When cubic cesium calcium chloride is calculated with PBE, the theoretical smallest direct gap is 5.551 eV.
We ran PBE on trigonal Pt$_2$Al$_3$ (#164) (at 4 GPa) and found that its density of states within about 0.2 eV of the Fermi level is 0.173 states/eV per atom, its Drude plasma energy (mean over directions) is 5.463 eV, its Drude plasma energy (in the basal plane) is 5.964 eV, its Drude plasma energy (along c) is 4.289 eV, its resistivity times mean free path, ρλ (mean over directions) is 16.92 10⁻¹⁶ Ω m² and its resistivity times mean free path, ρλ (in the basal plane) is 14.19 10⁻¹⁶ Ω m².